First-principles data

r²SCAN molecular dynamics predicts that the recoil ejection of HfCl from the surface of chlorinated HfO2(-111) (monoclinic) with 2.3 terminal Cl and 6.9 bridging Cl per square nanometre (kick along the outward normal to the group HfCl as a whole with ligands that it shared with its neighbours, which has 6 Hf-O, 1 Hf-Cl and 1 Cl-Hf bonds to the surface and whose Hf lies 2.88 Å below the highest atom, 1.31 nm² cell at 0 K, one trajectory after a recoil of 15.58 eV, the departing fragment being the kicked atoms with any ligands that hung on them, less any that have broken away) (remark: may be off, as the trajectory didn't conserve energy well) has a drag-back force on the escaping fragment at 344.68 fs of 1.07 eV/Å and a drag-back force on the escaping fragment at 392.68 fs of -1.23 eV/Å. r²SCAN molecular dynamics predicts that the recoil ejection of SiO3 from the surface of (10-10) surface of β-phase Si3N4, originally clean, then O-substituted (2 N replaced by 3 O, 6.0 per nm²) (kick along the outward normal to the group SiO3 as a whole with ligands that it shared with its neighbours, which has 1 Si-O and 3 O-Si bonds to the surface and whose Si lies 2.42 Å below the highest atom, 1.32 nm² cell at 0 K, one trajectory after a recoil of 29.67 eV, the departing fragment being the kicked atoms with any ligands that hung on them, less any that have broken away) has a drag-back force on the escaping fragment at 78.81 fs of -1.00 eV/Å, a drag-back force on the escaping fragment at 117.92 fs of -1.29 eV/Å, a drag-back force on the escaping fragment at 119.51 fs of -1.37 eV/Å, a drag-back force on the escaping fragment at 127.41 fs of 1.25 eV/Å and a drag-back force on the escaping fragment at 164.07 fs of 0.75 eV/Å. r²SCAN molecular dynamics gives the recoil ejection of Cl from the surface of Si0.5Ge0.5(100)-(2×1), with one H on each dimer atom, then modified (added HCl: 3.3 per nm²) (kick along the outward normal to the Cl atom, which has 1 Cl-Si bond to the surface and is outermost, 1.22 nm² cell at 0 K, one trajectory after a recoil of 4.246 eV, the departing fragment being the kicked atoms with any ligands that hung on them, less any that have broken away) a drag-back force on the escaping fragment at 10.69 fs of 2.00 eV/Å, a drag-back force on the escaping fragment at 23.46 fs of 2.47 eV/Å, a drag-back force on the escaping fragment at 38.86 fs of 2.62 eV/Å, a drag-back force on the escaping fragment at 78.46 fs of -0.52 eV/Å and a drag-back force on the escaping fragment at 135.66 fs of 0.73 eV/Å. r²SCAN molecular dynamics predicts that the recoil ejection of AlF from the surface of (0001)-oriented fluorinated α-Al2O3 with 5.1 terminal F per nm² and 5.1 bridging F per nm² (kick along the outward normal to the group AlF as a whole with ligands that it shared with its neighbours, which has 5 Al-O and 2 F-Al bonds to the surface and whose Al lies 3.24 Å below the highest atom, 1.37 nm² cell at 0 K, one trajectory after a recoil of 33.07 eV, the departing fragment being the kicked atoms with any ligands that hung on them, less any that have broken away) has a drag-back force on the escaping fragment at 124.87 fs of -0.58 eV/Å and a drag-back force on the escaping fragment at 152.17 fs of -0.09 eV/Å. r²SCAN molecular dynamics predicts that the recoil ejection of SiCl2 from the surface of a-SiO2 with OH (reconstructed) + 4.1 HCl nm⁻² (kick along the outward normal to the group SiCl2 as a whole, which has 2 Si-O bonds to the surface and whose Si lies 2.29 Å below the highest atom, 1.45 nm² cell at 0 K, one trajectory after a recoil of 24.4 eV, the departing fragment being the kicked atoms with any ligands that hung on them, less any that have broken away) (remark: a learned potential made the glass) has a drag-back force on the escaping fragment at 76.45 fs of -3.02 eV/Å, a drag-back force on the escaping fragment at 91.45 fs of 2.77 eV/Å and a drag-back force on the escaping fragment at 107.95 fs of -0.60 eV/Å. r²SCAN molecular dynamics predicts that the recoil ejection of AlO from the surface of O/Al(110) at a coverage of 4.4 atoms/nm² (kick along the outward normal to the group AlO as a whole with ligands that it shared with its neighbours, which has 1 Al-Al, 3 Al-O and 1 O-Al bonds to the surface and whose Al lies 0.94 Å below the highest atom, 0.90 nm² cell at 0 K, one trajectory after a recoil of 11.85 eV, the departing fragment being the kicked atoms with any ligands that hung on them, less any that have broken away) has a drag-back force on the escaping fragment at 7.54 fs of 5.30 eV/Å, a drag-back force on the escaping fragment at 16.08 fs of 6.25 eV/Å, a drag-back force on the escaping fragment at 26.17 fs of 5.23 eV/Å, a drag-back force on the escaping fragment at 40.06 fs of 3.72 eV/Å, a drag-back force on the escaping fragment at 62.56 fs of -1.56 eV/Å and a drag-back force on the escaping fragment at 83.57 fs of 2.26 eV/Å. r²SCAN molecular dynamics predicts that the recoil ejection of MoN from the surface of N/Mo(110) at a coverage of 7.2 atoms/nm² (kick along the outward normal to the group MoN as a whole with ligands that it shared with its neighbours, which has 10 Mo-Mo, 1 Mo-N and 2 N-Mo bonds to the surface and whose Mo lies 1.01 Å below the highest atom, 0.84 nm² cell at 0 K, one trajectory after a recoil of 16.71 eV, the departing fragment being the kicked atoms with any ligands that hung on them, less any that have broken away) has a drag-back force on the escaping fragment at 9.68 fs of 5.72 eV/Å, a drag-back force on the escaping fragment at 20.18 fs of 5.51 eV/Å, a drag-back force on the escaping fragment at 31.38 fs of 4.54 eV/Å, a drag-back force on the escaping fragment at 45.46 fs of 4.86 eV/Å, a drag-back force on the escaping fragment at 60.74 fs of -0.07 eV/Å and a drag-back force on the escaping fragment at 76.95 fs of 0.69 eV/Å.